DFT results

YGaO (space group Cmcm) by r²SCAN+rVV10 → lowest plasma energy ħω_p over all polarisations 0.58 eV, integrated solar absorptance A$_{sol}$ of an optically flat surface 48 %, plasmonic FOM (−Re ε/Im ε) at 1064 nm 3.66, reflectance (1064 nm) 70 %, visible light transmittance of a film 10 nm thick 63 %, difference in %R between polarizations (λ = 1064 nm) 68 points
2H-LiNbS$_{2}$, temperature: 300, bands: hse06, carriers: holes, doping: 19 by strained cells' levels (r²SCAN, without spin-orbit coupling) → DP constant for holes 3.1 eV